DFT results

Compound & Space group & System & Method & Remark & Result \\
\hline
Cu$_2$P$_4$Zr$_3$ & R$\bar{3}$m, no. 166 & neutral copper-site vacancy, copper-rich environment & r2SCAN & - & formation energy 0.39 eV \\
tetragonal NbO$_3$Sr & - & double counting: following, kelvin: 600 & r2SCAN+DMFT at 600 K & - & smaller of the magnetic-ion shares of the valence and conduction band edge states in DMFT, taken as 0 when no gap exists or a wide band sets it 0.00 % \\
Bi$_2$O$_{12}$PbSi$_3$Sr$_2$ & P$\bar{1}$, no. 2 & - & r2SCAN & without LO-TO splitting & highest Γ-point phonon frequency 994 cm⁻¹ \\
Mg$_4$NiTe$_4$(11$\bar{2}$0) & R3m, no. 160 & - & PET-MAD, on structures that it relaxed and DFT didn't & on (11−20), next to Ni & energy barrier for H$_2$(ads) dissociation from a machine learning force field (MLFF), with structures optimised by the same model 0.19 eV; E$_{ads}$(dissociated H$_2$, adjacent fragments, MLIP//MLIP) -0.96 eV \\
Ba$_2$IrO$_6$Ta & Fm$\bar{3}$m, no. 225 & - & HSE06 & - & calculated bandgap 3.30 eV \\
CuSiTi & Pnma, no. 62 & - & r2SCAN & - & average volume per atom 13.6 Å3/atom \\
warwickite BMgO$_4$Sc & - & - & r2SCAN & - & average volume per atom 9.6 Å3/atom \\
KTeO3F & P21/c & (001) surface & r2SCAN+rVV10 & - & surface energy per unit area 0.25 J m⁻² \\
Rh4SnBi & Pmn21 & (120) surface & r2SCAN & on (120), C next to Rh, O to Bi and Rh & r2SCAN energy of CO$_2$ fragments coadsorbed on neighboring sites -0.08 eV \\
SSbTa$_4$ & P4mm, no. 99 & - & r2SCAN & - & density ρ 13.14 g/cm³; cohesive energy of the solid 6.64 eV/atom; electronic density of states at the Fermi level N(E$_F$) 0.501 per eV per atom \\
CoCuS$_2$ & I$\bar{4}$2d, no. 122 & neutral copper-site vacancy, copper-rich environment & r2SCAN & - & formation energy 1.50 eV \\
CaMnO$_{12}$P$_4$ & C2/c, no. 15 & - & a search for hops corrected in HSE06 (with a learned potential, which alone relaxed some or all structures) & - & HSE06 hydrogen interstitial migration energy for three-dimensional diffusion 0.79 eV \\
Ca3CrN3 & Cmcm & (111) surface & r2SCAN & - & surface energy per unit area 1.15 J m⁻² \\
Ag$_3$Hg & Amm2, no. 38 & - & r2SCAN & - & calculated bandgap 0.00 eV \\
BaCNNb & P4/nmm, no. 129 & - & PBEsol & - & density ρ 6.23 g/cm³; ΔE vs. competing phases 88 meV atom⁻¹; electronic density of states at the Fermi level N(E$_F$) 0.10 per eV per atom \\
Au$_3$Te$_3$Y & R$\bar{3}$, no. 148 & - & r2SCAN+rVV10 & - & formation energy from the elements -0.49 eV/atom \\
Cu2V4O11 & C2/m & (10-1) surface & r2SCAN+U+rVV10 & - & ionisation energy 6.55 eV \\
O$_{33}$Se$_8$Zn$_8$ & P1, no. 1 & - & HSE06 & - & magnetic moment per atom 0.00 μB/atom \\
Ir$_4$KO$_{24}$Sr$_7$Ta$_4$ & P1, no. 1 & neutral oxygen-site vacancy & r2SCAN & - & M$_{tot}$(with vacancy) − M$_{tot}$(pristine) 1.1 μB \\
S$_2$SeZn$_3$ & Cc, no. 9 & hydrogen at an interstitial site & r2SCAN, against HSE06's band edges & - & donor energy level below the bottom of the conduction band 1.10 eV; energy separation between the deepest defect level and the nearest band edge 1.10 eV; E$_A$ − E$_V$ 1.88 eV; E$_f$(H_i⁺, E$_F$ = E$_{VBM}$) 0.57 eV \\
Gd$_3$O(CO$_3$)$_3$(OH) & P31c, no. 159 & - & HSE06 & - & calculated bandgap 6.29 eV \\
MgRhSb & Pnma & - & r2SCAN+rVV10 & - & magnetic moment per atom 0.00 μB/atom \\
Ti3H & R-3m & (0001) surface & r2SCAN & - & E$_{vac}$ − E$_F$ 4.31 eV \\
CoLiMgO$_3$(131) & C2/m, no. 12 & - & r2SCAN+rVV10 & - & IE (semilocal DFT) 4.63 eV; depth of the conduction band minimum below the vacuum level in semilocal DFT 2.66 eV \\
Ga$_2$I$_8$Mg(001) & C2/m, no. 12 & - & r2SCAN+rVV10 & perhaps lowered by a distortion & surface energy per unit area 0.22 J m⁻² \\
Mn$_{15}$O$_{16}$ & P4/mmm, no. 123 & - & r2SCAN+U & - & average volume per atom 11.1 Å3/atom \\
titanium nickel stannide (TiNiSn) & F$\bar{4}$3m, no. 216 & - & LAK & - & calculated smallest valence-to-conduction band separation at the same k-point 1.35 eV; calculated fundamental gap including spin–orbit effects 0.60 eV \\
Ba7Ta6O21 & P63mc & - & r2SCAN & - & density ρ 8.12 g/cm³; ΔE vs. competing phases 26 meV atom⁻¹; cohesive energy of the solid 6.83 eV/atom; electronic density of states at the Fermi level N(E$_F$) 0.12 per eV per atom \\
O$_4$TcTi & P$\bar{4}$2$_1$m, no. 113 & - & r2SCAN & - & formation energy from the elements -2.49 eV/atom \\
RbMgBi & P4/nmm & - & r2SCAN+rVV10 & - & density ρ 5.02 g/cm³; ΔE vs. competing phases -148 meV atom⁻¹; cohesive energy of the solid 2.35 eV/atom \\
B$_2$Se$_4$Sr & Cccm, no. 66 & - & the study of doping limits (r2SCAN, against HSE06's band edges) & - & p-type Fermi-level pinning energy above the valence-band maximum -0.09 eV; upper limit of the Fermi level under n-type doping, measured down from the CBM 0.92 eV; max(n-type doping limit below CBM, p-type doping limit above VBM) 0.92 eV \\
O$_7$S$_2$Ti$_3$Y$_2$ & Cmc2$_1$, no. 36 & - & r2SCAN & - & density ρ 3.98 g/cm³; ΔE vs. competing phases 49 meV atom⁻¹; cohesive energy of the solid 6.61 eV/atom \\